Simulation summary

We ran DD-RSH-CAM on lithium zinc phosphide [F-43m] (-3% biaxial strain in the (111) plane) and found that its calculated minimum direct energy gap is 2.687 eV.

When Mg2ZnI6 [C2/m] is calculated with rVV10, the lowest zone-center optical phonon frequency (negative if imaginary) is 36.86 cm⁻¹.

When TiZrGe [I4/mmm] (on the lattice of TiVGe) is calculated with r2SCAN+SOC, the density of states within about 0.2 eV of the Fermi energy is 0.439 states/eV per atom.

When rubidium tellurate [I4/mmm] is calculated with GGA-PBEsol, the static dielectric constant ε$_{0}$ is 14.9.

We ran PET-OMat-S (machine-learned potential) on Ta$_{2}$Cu [I4/mcm] (remark: without LO-TO splitting) and found that its highest Γ-point phonon frequency is 304 cm⁻¹.

When BeMgZn$_{2}$Te$_{4}$ [P-42m] is calculated with BEEF-vdW, the E$_{f}$ is -0.51 eV/atom.

When ZrMo$_{3}$S$_{6}$Te$_{2}$ [P3m1] is calculated with HSE06+D3(BJ), the density of states within about 0.4 eV of the Fermi energy is 0.140 states/eV per atom and the maximum local spin moment is 0.035 Bohr magnetons.

We ran PET-OMat-S (machine-learned potential) on TiAgIn [P63/mmc] and found that its K$_{0}$ is 88 GPa.

We ran DD-RSH-CAM on sodium hydroselenide [P2$_{1}$/m] and found that its calculated band gap E$_{g}$ is 4.47 eV.

We ran LDA on ordered ZnSe$_{0.125}$Te$_{0.875}$ [P3m1] (remark: doubtful: it includes the strain energy of another functional's geometry) and found that its E$_{f}$ is -0.27 eV/atom.

We ran GGA-PBEsol on BaAgZnAl2 [Imm2] and found that its K$_{0}$ is 56 GPa.

When Ta2NbSiC4 [P3m1] is calculated with HSE (remark: without LO-TO splitting), the highest Γ-point phonon frequency is 732 cm⁻¹.

When SnHgSe2 [P63mc] is calculated with HISS+SOC, the calculated band gap E$_{g}$ is 0.72 eV.

We ran GGA-PBEsol on BeZn$_{5}$SSe$_{5}$ [Pm] (at 1 GPa) and found that its calculated band gap E$_{g}$ is 1.62 eV.

When NiAs-type niobium(II) sulfide is calculated with GGA-PBEsol (remark: without LO-TO splitting), the highest Γ-point phonon frequency is 399 cm⁻¹.

When HfSn$_{2}$S$_{2}$Se$_{4}$ [P3m1] is calculated with r2SCAN+rVV10, the E$_{f}$ is -0.88 eV/atom.

When TiSi$_{2}$C$_{3}$ [Pmm2] is calculated with PET-OMAD-S (machine-learned potential), the volume is 11.2 Å3/atom.

We ran r²SCAN on YScO$_{2}$S [P4mm] and found that its m$_{e}$* is 0.85 m_0.

When Sn$_{2}$TiO$_{4}$ [P-3m1] is calculated with MACE-MPA-0 (machine-learned potential), the volume is 17.3 Å3/atom.

When Nb$_{6}$PtGa [Pm-3] is calculated with OFR2, the density of states within about 0.2 eV of the Fermi energy is 1.468 states/eV per atom.

When cadmium carbodiimide [R-3m] is calculated with rev-vdW-DF2, the calculated minimum direct energy gap is 2.295 eV.

When Ag4S3O3 [P1] (+2% biaxial strain in the (100) plane, other dimensions held) is calculated with GW (G₀W₀@HSE06) (remark: doubtful), the calculated band gap E$_{g}$ is 0.93 eV.

When Zr$_{3}$ZnAl$_{2}$ [P4/mmm] is calculated with PET-MAD-S 1.6 (machine-learned potential), the K$_{0}$ is 105 GPa.

When Sc$_{3}$VO$_{4}$Br$_{4}$ [Fmm2] (at 3 GPa) is calculated with HSE06+D3(BJ), the magnetization M is 0.17 μB/atom.